{"compound": "orthorhombic La3Sn3As2", "space_group": "Cmcm, orthorhombic", "method": "r²SCAN", "density ρ [g/cm3]": 6.59, "energy relative to competing phases [meV/atom]": 135, "atomization energy per atom [eV/atom]": 4.48, "D(E_F) [per eV per atom]": 0.52}
{"compound": "monoclinic NaFeZr2F11", "space_group": "C2/m, monoclinic", "method": "r²SCAN", "density ρ [g/cm3]": 3.62, "energy relative to competing phases [meV/atom]": 5, "atomization energy per atom [eV/atom]": 5.38}
{"compound": "CsTlO2", "space_group": "R-3m", "method": "r²SCAN", "density ρ [g/cm3]": 8.37, "atomization energy per atom [eV/atom]": 3.16}
{"compound": "orthorhombic CoSi", "space_group": "Pnma, orthorhombic", "method": "r²SCAN", "density ρ [g/cm3]": 6.29, "atomization energy per atom [eV/atom]": 5.12, "measured": "CoSi (cubic, P213): density = 6.6 g/cm³"}
{"compound": "monoclinic (NH4)2S4", "space_group": "C2, monoclinic", "method": "r2SCAN+rVV10", "density ρ [g/cm3]": 1.50, "energy relative to competing phases [meV/atom]": 21, "atomization energy per atom [eV/atom]": 3.18}
{"compound": "monoclinic Na2CrReO6", "space_group": "P21/c, monoclinic", "method": "r2SCAN+U", "density ρ [g/cm3]": 5.93}
{"compound": "orthorhombic Mn2MoN3", "space_group": "Cmcm, orthorhombic", "method": "GGA-PBE", "density ρ [g/cm3]": 7.18, "energy relative to competing phases [meV/atom]": 2, "atomization energy per atom [eV/atom]": 5.32, "D(E_F) [per eV per atom]": 0.39}
{"compound": "SmRh5", "space_group": "F-43m", "method": "GGA-PBE", "density ρ [g/cm3]": 10.97, "energy relative to competing phases [meV/atom]": 216, "D(E_F) [per eV per atom]": 1.91}
{"compound": "NaLiAuBi", "space_group": "Amm2", "method": "GGA-PBE", "density ρ [g/cm3]": 7.27, "energy relative to competing phases [meV/atom]": 50, "atomization energy per atom [eV/atom]": 2.45}
{"compound": "orthorhombic LiTlF4", "space_group": "Cmmm, orthorhombic", "method": "r²SCAN", "density ρ [g/cm3]": 6.14, "energy relative to competing phases [meV/atom]": 55, "atomization energy per atom [eV/atom]": 3.57}
{"compound": "BaAgPdRuO5", "space_group": "Pmmm", "method": "r²SCAN", "density ρ [g/cm3]": 7.26, "atomization energy per atom [eV/atom]": 4.44, "D(E_F) [per eV per atom]": 0.252}
{"compound": "orthorhombic Li2MgSnS4", "space_group": "Pmn21, orthorhombic", "method": "r2SCAN+rVV10", "density ρ [g/cm3]": 2.70, "energy relative to competing phases [meV/atom]": 6, "atomization energy per atom [eV/atom]": 3.82}
{"compound": "tetragonal Mn2CoSnN", "space_group": "P4/mmm, tetragonal", "method": "r²SCAN", "density ρ [g/cm3]": 7.70, "atomization energy per atom [eV/atom]": 4.03, "D(E_F) [per eV per atom]": 0.49}
{"compound": "trigonal KGd(SeO4)2", "space_group": "P-3m1, trigonal", "method": "r²SCAN", "density ρ [g/cm3]": 3.77, "energy relative to competing phases [meV/atom]": -2, "atomization energy per atom [eV/atom]": 4.37}
{"compound": "orthorhombic GaCrSe3", "space_group": "Pnma, orthorhombic", "method": "GGA-PBE", "density ρ [g/cm3]": 4.82, "energy relative to competing phases [meV/atom]": -22, "atomization energy per atom [eV/atom]": 3.50}
{"compound": "triclinic S5O4", "space_group": "P1, triclinic", "method": "rev-vdW-DF2", "density ρ [g/cm3]": 2.46}
{"compound": "monoclinic AgSi2P3", "space_group": "Cc, monoclinic", "method": "r²SCAN", "density ρ [g/cm3]": 3.67, "energy relative to competing phases [meV/atom]": 8, "atomization energy per atom [eV/atom]": 3.88}
{"compound": "CaFeO3", "space_group": "R-3c", "method": "r²SCAN", "density ρ [g/cm3]": 4.54, "energy relative to competing phases [meV/atom]": 7, "atomization energy per atom [eV/atom]": 5.32, "D(E_F) [per eV per atom]": 0.18}
{"compound": "monoclinic Na3AlTi2O6", "space_group": "C2/m, monoclinic", "system": "no spin", "method": "r²SCAN", "density ρ [g/cm3]": 3.88, "atomization energy per atom [eV/atom]": 5.44, "D(E_F) [per eV per atom]": 0.167}
{"compound": "cubic Fe2Ni6N", "space_group": "Fm-3m, cubic", "method": "GGA-PBEsol", "density ρ [g/cm3]": 8.54, "D(E_F) [per eV per atom]": 1.66}
{"compound": "orthorhombic Cs3NiAlO5", "space_group": "Cmcm, orthorhombic", "method": "r2SCAN+U", "density ρ [g/cm3]": 4.14, "energy relative to competing phases [meV/atom]": 117}
{"compound": "rhombohedral Ba2Cu2S", "space_group": "R-3m, rhombohedral", "method": "r²SCAN", "density ρ [g/cm3]": 5.13, "energy relative to competing phases [meV/atom]": 83, "atomization energy per atom [eV/atom]": 3.87, "D(E_F) [per eV per atom]": 0.37}
{"compound": "cubic KI", "space_group": "Fm-3m, cubic", "method": "r2SCAN+rVV10", "density ρ [g/cm3]": 3.21, "energy relative to competing phases [meV/atom]": -277, "atomization energy per atom [eV/atom]": 2.88, "measured": "density = 3.13 g/cm³ (B1), cohesive energy = 2.71 eV per atom (NaCl structure)"}
{"compound": "orthorhombic CsPbVS4", "space_group": "I222, orthorhombic", "method": "GGA-PBE", "density ρ [g/cm3]": 3.28, "energy relative to competing phases [meV/atom]": 5, "atomization energy per atom [eV/atom]": 3.92}